With transition-state theory on rev-vdW-DF2//r2SCAN+rVV10 (no better than guessing on published processes), we obtain for the initial uptake of MoO2Cl2 after the inhibitor butylphosphonic acid (100 Pa; a full layer wherever it stays) on bare Mo(110) versus hydroxylated monoclinic ZrO₂(1̄11), with 4.5 bridging OH per nm² (10 Pa precursor partial pressure) (remark: this method missed its lab check on sticking probabilities; first steps on ideal surfaces, not a film's selectivity; this approach missed its lab check on selectivity; uptake on ZrO2 is rough) a log10 of the uptake rate on Mo(110) over that on ZrO2 (250 °C) of -20.3.